We ran r2SCAN+D3(BJ) on Ti substituting for V (site 3 of 3) in Ba2V3O9 (P21) (1 in 6) and found that its cell spin magnetic moment is 1 μ_B and its maximum local spin moment is 0.782 μ_B. When the point defect S_N (next to 6 Hf) in ordered Hf0.5Zr0.25Ti0.25N (#156) (1/16 substitution) is calculated with DFT (LDA), the D(E) averaged from about 0.4 eV below to about 0.4 eV above EF is 0.317 states/eV per atom. We ran HSE06+D3 on CaSCl (#12) and found that its a-axis lattice constant is 7.199 Å, its cell parameter along the b axis is 5.146 Å, its lattice constant c is 7.626 Å, its mass density is 2.535 g cm⁻³, its mean nearest-neighbour distance is 2.597 Å and its mean nearest-neighbour distance of S is 2.076 Å. When InSn2SbTe5 (#4) is calculated with DFT-r2SCAN (remark: doubtful: the k-points may have missed a band edge, or a crossing of bands), the direction-averaged hole mass mh (harmonic mean) is 0.424 mₑ. We ran DFT-r2SCAN on AgPtF6 (#163) and found that its a-axis lattice constant is 5.058 Å and its lattice constant c is 9.801 Å. When the point defect Ge_In (next to 3 As and 1 P) in ordered In0.4Ga0.6P0.4As0.6 (#8) (1/6 substitution) is calculated with PBEsol+D3(BJ) (remark: doubtful: it includes the strain energy of another functional's geometry), the substitutional energy is 0.76 eV. When the point defect V_La^× in Pd2ScLa (#123) (calculated in a cell of 32 atoms) is calculated with DFT-r2SCAN, the D(E) averaged from about 0.4 eV below to about 0.4 eV above EF is 0.701 states/eV per atom. When an ultrathin sheet of ordered AgBr0.5I0.5 (#186) (layer count 2) is calculated with r2SCAN+D3(BJ), the mean nearest-neighbour distance is 2.774 Å, the height difference Δz between the highest and lowest atoms is 11.16 Å and the average interlayer distance d is 7.101 Å. We ran DFT-PBEsol on the (10-10) face of AlCu3Ti2 (#194) (8.5-Å-thick slab) and found that its total magnetic moment per atom is 0.41 μB/atom. When VMoS4 (#8) is calculated with r2SCAN+D3(BJ), the formation enthalpy is -1.06 eV per atom. We ran r2SCAN+SOC on the (001) face of Pt4YGe (#51) (13.7-Å-thick slab) and found that its workfunction is 3.80 eV. When the (100) face of ordered Cd0.6Zn0.4S (#5) (13.4-Å-thick slab) is calculated with DFT (LDA), the computed smallest direct gap is 1.020 eV.